DFT results

| Formula | Symmetry | experiment | Functional | Cell length a [Å] | Lattice constant b [Å] | c [Å] | D<sub>calc</sub> [g/cm³] | ⟨d<sub>NN</sub>⟩ [Å] | Angle β between the conventional lattice vectors a and c [°] |
|---|---|---|---|---|---|---|---|---|---|
| Au<sub>5</sub>Sn | #12 | Au5Sn (ζ', hcp, R32): density = 17.08 g/cm³ | r²SCAN | 5.139 | 8.809 | 5.140 | 16.55 | 2.925 | 107.9 |